Simulation summary

1. ZnTe (space group I-4m2), Te(Zn)[0], under -1.2% of biaxial strain in the (001) plane, 32-atom cell: PBE average nearest-neighbor outward relaxation at the defect site 0.301 Å, maximum displacement of a host atom from its unrelaxed position 0.433 Å
2. Li3SbTe4 (space group P-43m), V(Li)[0], 32-atom cell, from the pure elements: PBE+D3(BJ) (remark: doubtful: it includes the strain energy of another functional's geometry) formation energy 2.70 eV
3. ordered In0.5Ga0.5Se (space group P3m1), 2D form, 1 layer: HSE06+D3(BJ) theoretical lowest direct bandgap 2.526 eV
4. ordered InSb0.75As0.25 (space group P-43m): PBE (remark: doubtful) highest Γ-point phonon frequency of the simulation cell 176.8 cm⁻¹